Simulation summary

- gas-phase dissociation InMe2(NC4H8) → InMe(NC4H8) + CH3, ligand: pyrrolidino: B2GP-PLYP-D3(BJ)//ωB97X-D3(BJ) (remark: not checked against measurements) bond cleavage energy at 0 K 2.66 eV
- gas-phase dissociation Al(OMe) → Al + OCH3: B2GP-PLYP-D3(BJ)//ωB97X-D3(BJ) (remark: not checked against measurements) bond cleavage energy at 0 K 5.05 eV
- bond scission in a free BCl₂(PH₃) molecule to form BCl₂ and PH₃: r²SCAN-D4//ωB97X-D3(BJ) (remark: not checked against measurements) bond cleavage energy at 0 K 0.93 eV
- gas-phase dissociation Zr(allyl)Cl3 → ZrCl3 + allyl: B2GP-PLYP-D3(BJ)//ωB97X-D3(BJ) (remark: not checked against measurements) bond cleavage energy at 0 K 2.85 eV
- gas-phase dissociation HfCp2H → HfCp2 + H: PBE0-D3(BJ)//ωB97X-D3(BJ) (remark: not checked against measurements; a ground state's spin is unsure) bond cleavage energy at 0 K 3.23 eV
- the gas-phase dissociation SiMe2(OSiMe3)2 → (CH3)3SiOSi(CH3)OSi(CH3)3 + CH3, parent molecule: octamethyltrisiloxane: ωB97M-V//ωB97X-D3(BJ) (remark: not checked against measurements) bond cleavage energy at 0 K 4.16 eV
- the gas-phase dissociation SnCp → Sn + Cp: r²SCAN-D4//ωB97X-D3(BJ) (remark: not checked against measurements; an atom's spin-orbit lowering may be too small) bond cleavage energy at 0 K 2.35 eV
- gas-phase dissociation Si(O)HMe → SiHMe + O: PBE0-D3(BJ)//ωB97X-D3(BJ) (remark: not checked against measurements) bond cleavage energy at 0 K 6.35 eV
- bond scission in a free AlCl₃(OH₂) molecule to form AlCl₃ and H₂O: r²SCAN-D4//ωB97X-D3(BJ) (remark: not checked against measurements) bond cleavage energy at 0 K 1.14 eV
- gas-phase ZnFBr fragmenting into ZnBr and atomic fluorine: ωB97M-V//ωB97X-D3(BJ) (remark: not checked against measurements) bond cleavage energy at 0 K 5.13 eV
- bond scission in a free Pt(O₂CH)₂ molecule to form Pt(O₂CH) and O₂CH: PBE0-D3(BJ)//ωB97X-D3(BJ) (remark: not checked against measurements) bond cleavage energy at 0 K 4.58 eV
- gas-phase SbOBr₂ fragmenting into SbOBr and atomic bromine: ωB97M-V//ωB97X-D3(BJ) (remark: not checked against measurements) bond cleavage energy at 0 K 1.20 eV
- gas-phase dissociation CH2(SiMe3)2 → (CH3)2SiCH2Si(CH3)3 + CH3, parent molecule: bis(trimethylsilyl)methane: CCSD(T)//ωB97X-D3(BJ) (remark: not checked against measurements) bond cleavage energy at 0 K 3.92 eV
- gas-phase dissociation BF3(SMe2) → BF2(SMe2) + F: CCSD(T)//ωB97X-D3(BJ) (remark: not checked against measurements) bond cleavage energy at 0 K 7.22 eV
- the gas-phase dissociation MoO2Br → MoO2 + Br: CCSD(T)//ωB97X-D3(BJ) (remark: not checked against measurements; some of this molecule's thresholds have a large triples correction) bond cleavage energy at 0 K 3.98 eV
- gas-phase SiFBr₃ fragmenting into SiBr₃ and atomic fluorine: r²SCAN-D4//ωB97X-D3(BJ) (remark: not checked against measurements) bond cleavage energy at 0 K 6.22 eV
- gas-phase HNiPr₂ fragmenting into (CH₃)₂CHNHC(CH₃)₂ and atomic hydrogen, parent molecule: diisopropylamine: B2GP-PLYP-D3(BJ)//ωB97X-D3(BJ) (remark: not checked against measurements) bond cleavage energy at 0 K 3.70 eV
- the gas-phase dissociation AlCpH → AlCp + H: r²SCAN-D4//ωB97X-D3(BJ) (remark: not checked against measurements) bond cleavage energy at 0 K 1.39 eV
- the gas-phase dissociation CuCp(OH) → CuCp + OH: PBE0-D3(BJ)//ωB97X-D3(BJ) (remark: not checked against measurements; the double hybrid and the other functionals disagree) bond cleavage energy at 0 K 2.97 eV
- gas-phase AsOI fragmenting into AsO and atomic iodine: B2GP-PLYP-D3(BJ)//ωB97X-D3(BJ) (remark: not checked against measurements) bond cleavage energy at 0 K 2.17 eV
- gas-phase dissociation SbH2(NHMe) → SbH(NHMe) + H: CCSD(T)//ωB97X-D3(BJ) (remark: not checked against measurements) bond cleavage energy at 0 K 2.71 eV
- gas-phase dissociation BCl(NMe2) → BCl + NMe2: ωB97M-V//ωB97X-D3(BJ) (remark: not checked against measurements) bond cleavage energy at 0 K 3.56 eV
- gas-phase WF₃ fragmenting into WF₂ and atomic fluorine: ωB97M-V//ωB97X-D3(BJ) (remark: not checked against measurements; a ground state's spin is unsure) bond cleavage energy at 0 K 5.11 eV
- gas-phase dissociation CH2=CMeCOOMe → CH3C(CH2)CO2 + CH3, parent molecule: methyl methacrylate: ωB97M-V//ωB97X-D3(BJ) (remark: not checked against measurements) bond cleavage energy at 0 K 3.76 eV
- gas-phase dissociation ZnH(NHtBu) → ZnH + NHtBu: B2GP-PLYP-D3(BJ)//ωB97X-D3(BJ) (remark: not checked against measurements) bond cleavage energy at 0 K 3.40 eV
- gas-phase CrOBr fragmenting into CrO and atomic bromine: r²SCAN-D4//ωB97X-D3(BJ) (remark: not checked against measurements) bond cleavage energy at 0 K 3.80 eV
- gas-phase dissociation Al(allyl)2 → Al(allyl) + allyl: PBE0-D3(BJ)//ωB97X-D3(BJ) (remark: not checked against measurements) bond cleavage energy at 0 K 1.25 eV
- gas-phase dissociation Si(OEt)4 → Si(OEt)3 + OEt: ωB97M-V//ωB97X-D3(BJ) (remark: not checked against measurements; a structure keeps a stray imaginary mode) bond cleavage energy at 0 K 5.36 eV
- gas-phase dissociation Rh(thd)(CO)2 → Rh(CO)2 + thd, thd: 2,2,6,6-tetramethyl-3,5-heptanedionato: PBE0-D3(BJ)//ωB97X-D3(BJ) (remark: not checked against measurements) bond cleavage energy at 0 K 4.16 eV
- gas-phase TiCl(NH₂)₃ fragmenting into Ti(NH₂)₃ and atomic chlorine: B2GP-PLYP-D3(BJ)//ωB97X-D3(BJ) (remark: not checked against measurements) bond cleavage energy at 0 K 4.63 eV
- gas-phase diatomic CdBr dissociating to Cd + Br: B2GP-PLYP-D3(BJ)//ωB97X-D3(BJ) (remark: not checked against measurements) bond cleavage energy at 0 K 1.44 eV
- gas-phase dissociation ZnEt(SH) → Zn(SH) + C2H5: ωB97M-V//ωB97X-D3(BJ) (remark: not checked against measurements) bond cleavage energy at 0 K 2.88 eV